At the PBEsol level, a (001) slab of fcc zinc (5.8 Å thick film) (remark: doubtful: the k-mesh, or the interpolation on it, may be too coarse) shows an electron work function of 4.47 eV. Measurements on Zn (P63/mmc) find a work function of 4.3 eV (value at 0 K).
According to PBE, a (11$\bar{2}$0) slab of WC-type niobium nitride (P$\bar{6}$m2, hexagonal) (8.8 Å thick film) has an electron work function of 4.05 eV. Experimentally, NbN (phase not stated) has a work function of 3.92 eV.
At the PBE level, Te substituting for Cl in a sheet of PbCl2 (12.5% Te) (remark: doubtful) shows an electron work function of 6.34 eV.
According to PBE, a (11$\bar{2}$0) slab of Y$_3$C$_2$Br (P$\bar{3}$m1, trigonal) (5.4 Å thick film) has an electron work function of 2.85 eV.
At the LDA level, a (110) film of WGeSi (about 9 Å thick, with Sn for the outermost Ge) shows an electron work function of 4.76 eV.
At the PBEsol level, a (010) slab of NiCoFe (Imm2, orthorhombic) (3.5 Å thick film) shows an electron work function of 4.77 eV.
According to PBEsol, a (110) slab of Ti$_2$CN (P4/mmm, tetragonal) (8.6 Å thick film) has an electron work function of 3.62 eV.
At the PBE level, a (100) slab of rutile iridium oxide (6.7 Å thick film) shows an electron work function of 6.17 eV.
According to PBEsol, a (001) slab of scandium dodecaboride (ScB$_{12}$) (Fm$\bar{3}$m, cubic) (7.4 Å thick film) has an electron work function of 5.28 eV.
According to PBEsol, a (001) slab of rutile tungsten dioxide (P4$_2$/mnm, tetragonal) (5.3 Å thick film) has an electron work function of 3.85 eV. In the lab, WO2 (P21/c) shows a work function of 4.95 eV.
According to PW91, a (110) slab of fluorite-type platinum dialuminide (Fm$\bar{3}$m, cubic) (6.3 Å thick film) has an electron work function of 4.57 eV.
According to PBEsol, the (110) surface of NiCu (P4/nmm) (5.3 Å film) has an electron work function of 4.91 eV.
According to LDA, the (110) surface of ScInN2 (P4/mmm) (9.2 Å film) has an electron work function of 4.31 eV.
At the PBEsol level, a film, in (110) orientation, of aluminum (Al) (about 10 Å thick, with nickel in place of the outermost aluminum) shows an electron work function of 4.59 eV.
According to PBE, a (010) slab of C54 titanium disilicide (Fddd, orthorhombic) (4.1 Å thick film) has an electron work function of 4.40 eV. Measurements on TiSi2 (Fddd) find a work function of 3.95 eV.
At the PBE level, a (100) slab of AuZr$_2$ (I4/mmm, tetragonal) (5.0 Å thick film) shows an electron work function of 3.66 eV.
According to WC, a (010) slab of CSi$_7$ (Cm, monoclinic) (7.3 Å thick film) has an electron work function of 4.90 eV.
At the revPBE level, the (10-10) surface of MoP (P63/mmc) (8.3 Å film) shows an electron work function of 4.85 eV.
According to PBEsol, a (110) slab of NiFe$_4$ (I4/m, tetragonal) (8.9 Å thick film) has an electron work function of 4.16 eV.
At the LDA level, a (100) film of MgSn (about 11 Å thick (on the ordered crystal's own axes), with Ag for the outermost Mg) shows an electron work function of 4.57 eV.
At the r2SCAN+rVV10 level, a (11$\bar{2}$0) slab of Ge$_2$SiC (P3m1, trigonal) (5.3 Å thick film) shows an electron work function of 5.24 eV.
At the PBE level, a (100) slab of antimony(III) telluride (Sb$_2$Te$_3$) (Immm, orthorhombic) (6.5 Å thick film) shows an electron work function of 4.55 eV. In experiments on Sb2Te3 (R-3m), the work function is 4.45 eV (bulk material).
According to PBE+D3(BJ), the (001) surface of Cu2Sb (P4/nmm) (6.1 Å film) has an electron work function of 4.71 eV.
At the PBE level, a (100) slab of VNb$_3$ (Pmma, orthorhombic) (6.4 Å thick film) shows an electron work function of 3.88 eV.
According to PBEsol, a (100) slab of FeNi$_3$ (I4/mmm, tetragonal) (7.0 Å thick film) has an electron work function of 4.84 eV.
According to PBEsol, a (10$\bar{1}$0) slab of GaTa$_2$C MAX phase (5.4 Å thick film) has an electron work function of 4.43 eV.
According to PBE, a (110) slab of Re$_2$TaTi (Fm$\bar{3}$m, cubic) (8.9 Å thick film) has an electron work function of 4.69 eV.
At the r2SCAN+SOC level, a (001) slab of Ru$_2$ThB$_2$ (Fddd, orthorhombic) (7.5 Å thick film) shows an electron work function of 3.12 eV.
According to PBEsol, a (110) slab of PtVSi (F$\bar{4}$3m, cubic) (10.2 Å thick film) (remark: doubtful) has an electron work function of 4.69 eV.
According to PBE, the (100) surface of Ag2NiSn (P4/nmm) (8.3 Å film) has an electron work function of 4.18 eV.
At the PBEsol level, a (11$\bar{2}$0) slab of CuAl (R$\bar{3}$m, rhombohedral) (5.5 Å thick film) shows an electron work function of 4.06 eV.
At the vdW-DF2 level, a (11$\bar{2}$0) slab of copper chromium disulfide (CuCrS$_2$) (R3m, rhombohedral) (5.2 Å thick film) shows an electron work function of 5.16 eV.